- Cd4ZnHgTe6 (P1): r2SCAN meta-GGA mean atomic volume 34.1 Å³ per atom
- Al₃ZnAg₄Sr₂ (P4̄m2, No. 115): r2SCAN meta-GGA cell parameter a 4.567 Å, unit-cell parameter c 10.55 Å
- sillimanite (Al₂SiO₅) (Pnma, No. 62), Mn replacing Al (6-fold site), 1/8 substitution: GGA-PBEsol substitution energy E_sub 4.01 eV
- Cu₂CaO₃ (Pmmn, No. 59), Mg replacing Cu, 1/16 substitution: HSE06 hybrid DFT density of states within about 0.4 eV of the Fermi energy 0.209 states/eV per atom
- Co2NiAl3 (P3m1), (11-20) surface, 8.1 Å film: HISS (remark: doubtful: it includes the strain energy of another functional's geometry) surface energy per unit area 1.42 J/m^2
- HfNbTe4 (P-3m1), neutral Nb vacancy, 24-atom cell: vdW-DF-cx density of states within about 0.4 eV of the Fermi energy 0.475 states/eV per atom
- InIr₂O₆ (P3̄1m, No. 162), neutral N interstitial defect, 27-atom supercell, elemental reference states: DFT-LDA (remark: doubtful: it includes the strain energy of another functional's geometry) energy of formation 1.65 eV
- Ba2Ag3In6 (P-62m): PET-OMAD-S (machine-learned potential) (remark: without LO-TO splitting) highest phonon wavenumber at q = 0 (without LO–TO splitting) 156 1/cm